First-principles data

* monoclinic CeAg2Cl8 [C2/c]: r2SCAN+rVV10 number of electrons in occupied 4d states per Ag atom 9.9, VBM-referenced center of mass of the occupied Ag 4d partial DOS -2.34 eV, number of electrons in occupied 5d states per Ce atom 2.0, number of electrons in occupied 4f states per Ce atom 1.0, VBM-referenced center of mass of the occupied Ce 4f partial DOS -1.80 eV, number of electrons in occupied 3p states per Cl atom 5.3
* orthorhombic KCo3Fe(PO4)3 [Pnnm]: r2SCAN+U shifted to the HSE06 gap lowest photon energy with direct absorption coefficient α_dir ≥ 1 μm⁻¹ 3.25 eV, calculated absorption onset relative to the band gap 0.07 eV, lowest photon energy with direct absorption coefficient α_dir ≥ 10 μm⁻¹ 6.36 eV, direct absorption coefficient at 589 nm 0.00 per μm, ideal solar cell efficiency for a 0.5 μm thick absorber with direct absorption only 0.7 %
* orthorhombic La3AlSi2 [Pnma]: r2SCAN density of states at the Fermi energy 0.57 per eV per atom
* trigonal HoAlTeO6 [P-31c]: r2SCAN shifted to the HSE06 gap n(0) 1.83, electronic contribution to the dielectric constant 3.34, refractive index n (λ = 589 nm) 1.85, zero-frequency electronic birefringence Δn(0) 0.035, birefringence at 589 nm 0.037, V-number 54
* Ba2MgAg2 [C2/m]: r2SCAN Drude plasma frequency 2.62 eV, Fermi velocity v_F (rms) 3.77 ×10⁵ m/s, product of resistivity and mean free path 28.9 ×10⁻¹⁶ Ω m², plasma frequency along the direction where it is lowest 2.30 eV, highest plasma frequency ω_p in any direction 2.91 eV, resistivity–mean free path product along the best axis 24.4 ×10⁻¹⁶ Ω m²
* BaLuCuTe2Se [Cmcm]: r2SCAN+rVV10 V/N 28.0 Å^3/atom
* LaZn2PN4 [I-42m]: r2SCAN average volume of lanthanum atoms by Bader partitioning 17.7 Å3, average volume of zinc atoms by Bader partitioning 10.6 Å3, average volume of phosphorus atoms by Bader partitioning 3.6 Å3, average volume of nitrogen atoms by Bader partitioning 13.3 Å3
* monoclinic CdPaBr6 [C2/m]: r2SCAN+rVV10 in-plane conduction-band effective mass 1.4 mₑ, electron DOS mass m_de 2.0 mₑ, effective density of states at the conduction band edge at room temperature 7.1e+19 per cm³, energy distance to the next-lowest conduction band with the same spin orientation 0.18 eV, energy distance to the bottom of the conduction band of opposite spin 0.42 eV, hole DOS mass m_dh 23 mₑ
* hexagonal LaNi3Sn2 [P-62m]: r2SCAN R(450 nm) 43 %, R(550 nm) 48 %, R(633 nm) 52 %, R(650 nm) 53 %
* SmRhH6 [R-3m]: r2SCAN V/N 8.6 Å^3/atom
* orthorhombic ScCo2Zn [Cmcm]: r2SCAN (remark: metallic, and in good metals electrons carry most of the heat) ratio of bulk modulus to shear modulus 2.71, v_l 4.92 km s⁻¹, transverse speed of sound 2.45 km s⁻¹, average elastic wave velocity v_m 2.75 km s⁻¹, Debye temperature θ_D 341 K, minimum lattice contribution to the thermal conductivity 0.95 W/(m·K)
* monoclinic Y6As3P2Se [C2/m]: r2SCAN C11 194 GPa, C12 30.2 GPa, C13 33.7 GPa, C22 162 GPa, C23 65.2 GPa, C33 157 GPa
* hexagonal Hf3Zr3FeGa2 [P-62m]: r2SCAN V/N 19.5 Å^3/atom
* triclinic Cu2Fe3V(PO4)6 [P1]: r2SCAN+U calculated lowest direct bandgap 1.46 eV
* HfZr3S8 [R-3m]: GW (G0W0 from r2SCAN) calculated lowest direct bandgap 1.97 eV, Z(VBM) 0.75, Z factor at the conduction band edge 0.77, calculated band gap in the presence of spin-orbit coupling 1.91 eV, calculated lowest direct energy gap with spin–orbit effects 1.94 eV
* RbHgRhF6 [P312]: r2SCAN V/N 18.9 Å^3/atom
* rhombohedral K3Pd3P2 [R-3m]: r2SCAN reflection dip wavelength λ_dip 470 nm, reflectivity at the bottom of the spectral dip 14 %
* rhombohedral Sr6CdZr(BO3)6 [R-3]: r2SCAN m_e* in the ab plane 1.3 mₑ, electron effective mass along c 1.9 mₑ
* CsCoRhSe3 [P21/m]: r2SCAN+rVV10 shifted to the HSE06 gap refractive index nearly perpendicular to (100) at a wavelength of 589 nm 2.82, refractive index along the c axis at 589 nm 3.69, n (λ = 589 nm, E at 4° to b) 3.86
* tetragonal Cs2CaMgBi2 [P-4m2]: r2SCAN+rVV10 V/N 40.8 Å^3/atom
* orthorhombic La3Mg4Rh4 [Immm]: r2SCAN absorptive part of the interband relative permittivity at 0.5 eV 66, absorptive part of the interband relative permittivity at 0.75 eV 47, absorptive part of the interband relative permittivity at 1 eV 34, absorptive part of the interband relative permittivity at 1.25 eV 31, absorptive part of the interband relative permittivity at 1.5 eV 26, absorptive part of the interband relative permittivity at 2 eV 25
* Ca2GaIrO6 [C2/m]: r2SCAN B_0 184 GPa
* CrCuAu6 [P4/mmm]: r2SCAN CIE 1976 lightness 81, CIELAB red-green coordinate a* 7, CIELAB yellow-blue coordinate b* 7, CIE 1976 a,b chroma 10
* rhombohedral ScPt4Al3 [R-3m]: r2SCAN mean atoms-in-molecules (AIM) charge on Sc 1.72 e, mean atoms-in-molecules (AIM) charge on Pt -2.03 e, mean atoms-in-molecules (AIM) charge on Al 2.13 e